Within PET-MAD-S 1.6 (machine-learned potential), Na2In2GeS6 (space group Cc) (-0.8% uniaxial strain along [001]) is found to have a strain-induced change in total energy of 0.203 meV atom⁻¹ and an applied uniaxial stress (σ > 0 for tension) of -0.312 GPa.